DFT results

DFT (r2SCAN) gives F1 Ni2 O11 Re3 Ru1 in Pmma, orthorhombic a maximum magnetic moment on an individual atom of 1.56 μB, a Js of 0.12 T and a magnitude of the spin polarisation of the Fermi-level density of states of 100 %.